crystal & space group & system & theory & result \\
\hline
BaMg2Bi2 & I4/mmm & (101) surface, 17.6 Å film & HISS & CBM depth below vacuum 3.64 eV \\
Y$_3$Se$_2$(11$\bar{2}$0) surface & R$\bar{3}$c & 13.7 Å film & PET-OMAD-S (machine-learned potential) & surface energy σ 0.82 J/m^2 \\